DFT results

compound  symmetry  functional  remark  result  measured
tetragonal LiLu2NaO4  I-4m2  rSCAN  doubtful: it includes the strain energy of another functional's geometry  formation energy -3.1 eV/atom  -
tetragonal Cd5Se4Te  I-4m2  PET-MAD-S 1.6 (machine-learned potential)  -  volume 30 Å³/atom  -
rhombohedral Li8O6Ti  R-3  r²SCAN  -  calculated smallest direct gap 4.046 eV  -
TiAg3  Pm-3m  MACE-MPA-0 (machine-learned potential)  -  volume 18 Å³/atom  -
hexagonal close-packed La  -  PBE  -  density 6.120 g/cm³; mean distance to the nearest neighbour 3.740 Å; lattice constant a 3.787 Å; lattice constant c 6.068 Å; mean distance from the La site to its 12 nearest neighbours 3.764 Å  La (hexagonal, P63/mmc): density = 6.145 g/cm³ (293 K)
rhombohedral As3In4P  R3m  PBEsol  -  shear modulus (Hill average) 27.68 GPa; Young's modulus (Hill average) 71.66 GPa; elastic constant C11 100.9 GPa; elastic constant C12 39.79 GPa; elastic constant C13 33.28 GPa; elastic constant C33 107.8 GPa  -
Li2HfMoO6  R-3  SevenNet-0 (machine-learned potential)  -  volume 11 Å³/atom  -
cubic P4TlY3Zn  P-43m  BLYP  -  volume 32 Å³/atom  -